Computed values

According to r²SCAN+D3(BJ)+SOC, ZrPd14Bi [No. 123] has a density of states within about 0.4 eV of the Fermi level of 0.934 states/eV per atom.
According to PET-OMAD-S (machine-learned potential), a (010)-oriented Sr3In4Ge2 surface [No. 12] (6.9-Å-thick slab) has a surface energy of 0.70 J/m2.